We ran GGA-PBEsol on Tl2SnPbBr6 in R3 and found that its bulk modulus is 21 GPa.
We ran HSE on Zr2MoWGe4Si4 in C222 and found that its bulk modulus is 143 GPa.
When SrRhO6I in P312 is calculated with MACE-MPA-0+D3(BJ) (machine-learned potential), the bulk modulus is 84 GPa.
When Zr3In2Ga in P4/mmm is calculated with PET-OMat-S (machine-learned potential), the bulk modulus is 94 GPa.
When TiGaSb in P4/nmm is calculated with PET-OMat-S (machine-learned potential), the bulk modulus is 86 GPa.
When Ca2LaLu in P4mm is calculated with HSE, the bulk modulus is 23 GPa.
When TaNb3AsN3 in Pmm2 is calculated with GGA-PBEsol, the bulk modulus is 264 GPa.
When CsRbKSb in F-43m is calculated with GGA-PBEsol, the bulk modulus is 13 GPa.
When CsMgBeBr5 in P1 is calculated with GGA-PBEsol, the bulk modulus is 8 GPa.
When CsRbH4N2 in Pm is calculated with r²SCAN, the bulk modulus is 14 GPa.
We ran rVV10 on Zr2SnPtSe8 in P3m1 and found that its bulk modulus is 38 GPa.
When In2Ga2STe3 in Pm is calculated with HSE06+D3(BJ), the bulk modulus is 29 GPa.